Calculated properties

Q: What does DFT (PBEsol) give for La3BiAl4O12 in Im-3m, cubic (remark: doubtful)?
A: The hole eff. mass (directional harmonic avg.) is 1.482 m0.